DFT results

When Pb$_{31}$BiSe$_{32}$ [Pm-3m] is calculated with r2SCAN+rVV10, the computed VBM–CBM gap is 0.00 eV. When a neutral vacant oxygen site (Va$_{\mathrm{O}}$) in Ca$_{3}$PbTi$_{4}$O$_{12}$ [Pm] (O-rich limit) is calculated with DFT-r2SCAN, the defect formation energy is 5.26 eV. When ZrNbSn [I4/mmm] is calculated with DFT-PBEsol, the magnetic moment per atom is 0.00 μB per atom. We ran DFT-r2SCAN on AlB2-type hafnium diboride [P6/mmm] and found that its crystallographic density D$_{x}$ is 11.21 g/cm³, its E$_{coh}$ per atom is 7.32 eV per atom and its Fermi-level density of states is 0.088 per eV per atom. In the lab, HfB2 (P6/mmm) shows a density of 11.19 g/cm³ (hexagonal, theoretical density) and a cohesive energy of 7.24 eV per atom (hexagonal, atomization energy from thermochemical data at 298 K).